DFT results

Cu3Au(111) on HfO2(101) (tetragonal zirconia structure) was studied in r2SCAN+rVV10, where its interfacial distance equals 2.13 Å.
Ag(111) on PbO(001) (litharge structure) was studied in r2SCAN+rVV10, where its interfacial distance equals 2.86 Å.
a CuZn(110)/HfO2(100) (polar orthorhombic hafnia structure) stack was studied in r2SCAN+rVV10, where its interfacial distance equals 1.84 Å.
a Sn(100)/HfO2(111) (baddeleyite structure) stack was studied in r2SCAN+rVV10, where its interfacial distance equals 2.28 Å.
Within r2SCAN+rVV10, a W(110)/Al2O3(0001) (corundum structure) stack is found to have an interfacial distance of 2.25 Å.
Within r2SCAN+rVV10, Pb(111) on LaAlO3(11−20) (rhombohedral perovskite structure) is found to have an interfacial distance of 2.51 Å.
a Ta(110)/CaF2(110) (fluorite type) stack was studied in r2SCAN+rVV10, where its interfacial distance equals 2.39 Å.
a Cu(001)/TiO2(110) (brookite structure) stack was studied in r2SCAN+rVV10, where its interfacial distance equals 1.67 Å.
Within r2SCAN+rVV10, Os(0001) on Zr-ended SrZrO3(010) (orthorhombic perovskite structure) is found to have an interfacial distance of 2.15 Å.
Within r2SCAN+rVV10, a Cu(001)/Al2O3(01−12) (corundum structure) stack is found to have an interfacial distance of 2.03 Å.
Pb(111) on SiO2(110) (rutile structure) was studied in r2SCAN+rVV10, where its interfacial distance equals 2.66 Å.
Within r2SCAN+rVV10, a Bi(0001)/HfC(110) (rock salt type) stack is found to have an interfacial distance of 1.89 Å.
Within r2SCAN+rVV10, an Au(111)/HfO2(001) (tetragonal zirconia structure) stack is found to have an interfacial distance of 2.63 Å.
Within r2SCAN+rVV10, Sb(0001) on TiC(110) (rock salt structure) is found to have an interfacial distance of 1.79 Å.
Pt(111) on BaO(110) (rock salt structure) was studied in r2SCAN+rVV10, where its interfacial distance equals 2.39 Å.
Within r2SCAN+rVV10, Cd(0001) on CaO(110) (rock salt structure) is found to have an interfacial distance of 2.65 Å.
a RuAl(110)/HfO2(001) (tetragonal zirconia structure) stack was studied in r2SCAN+rVV10, where its interfacial distance equals 1.71 Å.
Within r2SCAN+rVV10, a Cu(111)/ZrO2(100) (polar orthorhombic hafnia structure) stack is found to have an interfacial distance of 1.68 Å.
Within r2SCAN+rVV10, Re(0001) on YVO4(100) (zircon structure) is found to have an interfacial distance of 1.91 Å.
Within r2SCAN+rVV10, a Mg(0001)/Hf-terminated SrHfO3(101) (orthorhombic perovskite type) stack is found to have an interfacial distance of 2.07 Å.
Within r2SCAN+rVV10, Co(0001) on AlF3(11−20) (rhombohedral trifluoride structure) is found to have an interfacial distance of 2.56 Å.
Within r2SCAN+rVV10, an In(101)/Sr-terminated SrHfO3(010) (orthorhombic perovskite type) stack is found to have an interfacial distance of 2.73 Å.
NiAl(110) on BaF2(110) (fluorite structure) was studied in r2SCAN+rVV10, where its interfacial distance equals 2.13 Å.
Pt(001) on TeO2(101) (paratellurite structure) was studied in r2SCAN+rVV10, where its interfacial distance equals 2.03 Å.
Within r2SCAN+rVV10, a TiN(001)/BeAl2O4(100) (olivine type) stack is found to have an interfacial distance of 2.06 Å.
Pb(001) on LaOBr(001) (matlockite structure) was studied in r2SCAN+rVV10, where its interfacial distance equals 3.61 Å.
RuAl(110) on AlF3(01−12) (rhombohedral trifluoride structure) was studied in r2SCAN+rVV10, where its interfacial distance equals 2.15 Å.
Sn(100) on Sr-ended SrSnO3(010) (orthorhombic perovskite structure) was studied in r2SCAN+rVV10, where its interfacial distance equals 2.77 Å.
a Pb(111)/Li2SiO3(100) (lithium metasilicate type) stack was studied in r2SCAN+rVV10, where its interfacial distance equals 3.06 Å.
a Zn(0001)/LiCl(110) (rock salt type) stack was studied in r2SCAN+rVV10, where its interfacial distance equals 3.12 Å.
Within r2SCAN+rVV10, Cr(110) on In2O3(01−12) (corundum structure) is found to have an interfacial distance of 1.18 Å.
a Rh(111)/LiF(001) (rock salt type) stack was studied in r2SCAN+rVV10, where its interfacial distance equals 2.76 Å.